Simulation summary

| Compound | Symmetry | System | Functional | Result |
|---|---|---|---|---|
| chromium beryllium carbide CrBe31C16 | I-43m | - | DFT (r2SCAN) | calculated E_g 0.0 eV |
| Co4AsP3 | P2_1/m | - | DFT (r2SCAN) | ρ_calc 7.10 g cm⁻³; energy relative to competing phases 40 meV atom⁻¹; cohesive energy per atom 4.41 eV atom⁻¹; N(E_F) 0.32 per eV per atom |
| silver magnesium aluminum sulfide Ag3MgAl3S7 | R3 | - | DFT (r2SCAN) | enthalpy of formation -1.0 eV atom⁻¹ |
| HfFeP | Pnma | - | DFT (r2SCAN) | ρ_calc 10.80 g cm⁻³; energy relative to competing phases 34 meV atom⁻¹; cohesive energy per atom 5.78 eV atom⁻¹; N(E_F) 0.43 per eV per atom |
| magnesium cadmium zinc telluride MgCdZn2Te4 | I-42m | - | hybrid DFT (HSE06) | calculated E_g 2.2 eV |
| hafnium titanium niobium carbide HfTiNb2C4 | I-4m2 | - | DFT (r2SCAN) | ρ_calc 8.46 g cm⁻³; energy relative to competing phases 19 meV atom⁻¹; cohesive energy per atom 7.64 eV atom⁻¹; N(E_F) 0.27 per eV per atom |
| K3Sr16Sm5SbAsS22 | P1 | - | r2SCAN+rVV10 | ρ_calc 4.03 g cm⁻³; energy relative to competing phases 29 meV atom⁻¹ |
| lithium indium oxide LiInO2 | R-3m | (0001) facet | DFT (r2SCAN) | surface energy per unit area 0.8 J m-2 |
| MnFeCo2 intermetallic | P4/mmm | (112) facet | DFT (r2SCAN) | surface energy per unit area 2.7 J m-2 |
| NaYSiO4 | Pnma | - | hybrid DFT (HSE06) | calculated direct gap E_g^dir 6.22 eV; ρ_calc 3.69 g cm⁻³; energy relative to competing phases -27 meV atom⁻¹ |
| cobalt germanide Co7Ge4 | Cm | - | DFT (r2SCAN) | V/N 12 Å3/atom |
| Cu3GeNb3O11 | R-3c | - | r2SCAN+U | ρ_calc 5.94 g cm⁻³; energy relative to competing phases 25 meV atom⁻¹ |